DFT results

1. K3NaMg2Ge2O8 [Pca21]: r2SCAN+rVV10 volume 14 Å3/atom
2. ScWN3 [R-3]: r2SCAN volume 12 Å3/atom